DFT results

According to PET-OMat-S (machine-learned potential), Cd3Mg3S4Te2 (P3m1, trigonal) has an arithmetic mean of the Voigt and Reuss shear moduli of 15.05 GPa, an E_VRH of 40.59 GPa, an elastic stiffness constant C11 of 65.66 GPa, an elastic stiffness constant C12 of 35.97 GPa, an elastic stiffness constant C13 of 30.60 GPa and an elastic stiffness constant C33 of 76.79 GPa.